DFT-r2SCAN gives tetragonal CaGa3La2Pt4 (P-4m2) a volume of 20.9 Å³ per atom.